First-principles data

PET-OMat-S (machine-learned potential) gives Sc2MoGa5 [I4mm] a G_Hill of 31.15 GPa, an aggregate Young's modulus Y (VRH) of 84.40 GPa, a stiffness matrix element C11 of 126.8 GPa, a stiffness matrix element C12 of 87.06 GPa, a stiffness matrix element C13 of 72.26 GPa and a stiffness matrix element C33 of 156.2 GPa.

PBEsol gives Zn2Si2Bi3Sb [C2] a G_Hill of 23.68 GPa, an aggregate Young's modulus Y (VRH) of 61.03 GPa, a Poisson's ratio (Voigt–Reuss–Hill average) of 0.289, a longitudinal sound speed in the polycrystalline material of 3.470 km s⁻¹, a polycrystalline transverse sound velocity of 1.891 km s⁻¹ and a Debye temperature ΘD from the average sound velocity of 203.6 K.

PET-OMat-S (machine-learned potential) predicts that Al2B4N3P3 [No. 21] has a G_Hill of 110.8 GPa, an aggregate Young's modulus Y (VRH) of 274.6 GPa, a Poisson's ratio (Voigt–Reuss–Hill average) of 0.239, a longitudinal sound speed in the polycrystalline material of 10.21 km s⁻¹, a polycrystalline transverse sound velocity of 5.974 km s⁻¹ and a Debye temperature ΘD from the average sound velocity of 905.0 K.

Stillinger-Weber (force field) gives Cd7S3SeTe3 [No. 160] a G_Hill of 26.47 GPa, an aggregate Young's modulus Y (VRH) of 67.34 GPa, a stiffness matrix element C11 of 83.13 GPa, a stiffness matrix element C12 of 30.63 GPa, a stiffness matrix element C13 of 30.13 GPa and a stiffness matrix element C33 of 95.59 GPa.

PET-OMAD-S (machine-learned potential) predicts that In3As2Sb [No. 36] has a G_Hill of 21.19 GPa, an aggregate Young's modulus Y (VRH) of 55.45 GPa, a Poisson's ratio (Voigt–Reuss–Hill average) of 0.308, a HV (empirical estimate) of 3.200 GPa, a longitudinal sound speed in the polycrystalline material of 3.685 km s⁻¹ and a polycrystalline transverse sound velocity of 1.940 km s⁻¹.

PET-MAD-S 1.6 (machine-learned potential) gives CdSn2ZnTe4 [No. 12] a G_Hill of 19.53 GPa, an aggregate Young's modulus Y (VRH) of 51.08 GPa, a Poisson's ratio (Voigt–Reuss–Hill average) of 0.308, a longitudinal sound speed in the polycrystalline material of 3.248 km s⁻¹, a polycrystalline transverse sound velocity of 1.712 km s⁻¹ and a Debye temperature ΘD from the average sound velocity of 185.8 K.

Stillinger-Weber (force field) gives Cd3Hg3Se2Te3S [Cm] a G_Hill of 20.72 GPa, an aggregate Young's modulus Y (VRH) of 54.35 GPa, a Γ-point frequency of the computational cell's topmost phonon branch of 336.7 cm-1, an alloy formation enthalpy from the Cm parent compounds Cd3Hg3Se2Te4 and Cd3Hg3Se2S4 of 10.29 meV/atom, a Poisson's ratio (Voigt–Reuss–Hill average) of 0.312 and a longitudinal sound speed in the polycrystalline material of 3.303 km s⁻¹.

PET-OMAD-S (machine-learned potential) predicts that LuCuGa [P63/mmc] has a G_Hill of 44.47 GPa, an aggregate Young's modulus Y (VRH) of 113.3 GPa, a stiffness matrix element C11 of 173.6 GPa, a stiffness matrix element C12 of 71.94 GPa, a stiffness matrix element C13 of 48.69 GPa and a stiffness matrix element C33 of 102.6 GPa.